DFT results

| Formula | Space group | System | Theory | Average outward displacement of the defect's nearest neighbors [Å] | Maximum change in position of a host atom [Å] |
|---|---|---|---|---|---|
| Y8GaGe3Te4 | R-3m | neutral Ga-on-Ge antisite, 32-atom cell | r2SCAN meta-GGA | 0.049 | 0.059 |
| tetragonal ScMnFe<sub>2</sub>C | P4/mmm, No. 123 | neutral C monovacancy, 40 atoms/cell | DFT (PBEsol) | -0.108 | 0.302 |
| tetragonal Ca<sub>2</sub>Ru<sub>3</sub>CoGe<sub>4</sub> | P-4m2, No. 115 | neutral Ge monovacancy (next to 1 Ge and 4 Ru), 30 atoms/cell | r2SCAN meta-GGA | -0.239 | 0.313 |
| orthorhombic CaCoGa<sub>4</sub> | Pmma, No. 51 | neutral Ca monovacancy, 24 atoms/cell | r2SCAN meta-GGA | -0.080 | 0.110 |
| orthorhombic MgCuPI | Pmm2, No. 25 | neutral P monovacancy, 32 atoms/cell | DFT (PBEsol) | 1.081 | 1.424 |
| tetragonal MgPb<sub>2</sub>S<sub>2</sub>Se | I4/mmm, No. 139 | neutral Mg monovacancy, 30 atoms/cell | r2SCAN meta-GGA | 0.319 | 0.638 |
| tetragonal Ti<sub>2</sub>MoBi | P4/mmm, No. 123 | neutral Ti antisite on the Mo site, 32 atoms/cell | r2SCAN meta-GGA | 0.025 | 0.040 |
| cubic CrAsTe | P2<sub>1</sub>3, No. 198 | neutral Te antisite on the As site, 24 atoms/cell | r2SCAN meta-GGA | 0.120 | 0.181 |